DFT results

| formula | case | method | remark | lower principal strain of the bottom electrode to fit the film (positive if tensile) [%] | higher principal strain of the bottom electrode to fit the film (positive if tensile) [%] | lower principal strain of the top electrode to fit the film (positive if tensile) [%] | higher principal strain of the top electrode to fit the film (positive if tensile) [%] |
|---|---|---|---|---|---|---|---|
| shorted Mo(110)/w-Al0.67Sc0.33N(0001)/Al(111) stack, listed bottom/film/top | 8 cation planes thick, ordered alloy with zigzag chains of the rarer cation, bcc Mo and fcc Al strained to fit the film, abrupt single-domain model | r2SCAN+rVV10 | not checked against measurements | -4.3 | 3.6 | 0.0 | 0.5 |